Within DFT (PBEsol), randomly placed Pd atoms on Mo sites in Mo (space group Im-3m) (3.0 per 100 lattice sites) is found to have a typical spacing from one palladium atom to the closest other palladium atom of 5.29 Å, a typical dNN(Pd→Mo) of 2.73 Å and a typical spacing from one molybdenum atom to the closest other molybdenum atom of 2.68 Å.